Calculated properties

crystal	system	method	remark	result
Ir substituting for one Si atom at a depth of 4.4 Å in Si-terminated C54 TiSi₂(111)	a < b < c setting	rev-vdW-DF2	the clean surface is partly reconstructed	Ir height above the topmost atoms of the clean surface -3.97 Å; Ir offset from the lattice site 0.51 Å; Ir–Si NN distance 2.42 Å; Ir–Ti NN distance 2.57 Å; Bader charge on Ir -1.54 e; largest shift in a host atom's position 0.30 Å
one iridium atom incorporated on the nickel sublattice of NiAl at 4.2 Å below the Al/Ni-terminated (110) face	-	rev-vdW-DF2	-	Ir height above the topmost atoms of the clean surface -4.14 Å; Ir offset from the lattice site 0.02 Å; Ir–Al NN distance 2.54 Å; Ir–Ni NN distance 2.86 Å; Bader charge on Ir -3.09 e; largest shift in a host atom's position 0.08 Å